DFT results

Crystal & Symmetry & Functional & Result \\
\hline
ZnGa$_2$Se$_4$ & P-42m & r²SCAN & average frequency weighted by the Zn partial VDOS 146 1/cm; average frequency weighted by the Ga partial VDOS 175 1/cm; average frequency weighted by the Se partial VDOS 154 1/cm \\
RbKHg$_2$As$_2$ & P-3m1 & r2SCAN+rVV10 & average phonon wavenumber 96 1/cm; Debye temperature from the mean lattice vibrational frequency 184 K; maximum phonon gap width Δω$_{max}$ 12 1/cm; ZPVE 17.9 meV atom⁻¹; specific heat at constant volume at 298 K 0.217 J g⁻¹ K⁻¹ \\